Compound, Space group, Case, Functional, Result
tetragonal CaYPd5Ge2, P4/mmm, "Al-on-Ge substitution, 1 in 8", hybrid DFT (HSE06), N(E) within ~0.4 eV of EF 0.385 states/eV per atom
tetragonal Ta2Al (101) surface, I4/mcm, 9.9 Å film, WC, N(E) within ~0.2 eV of EF 0.850 states/eV per atom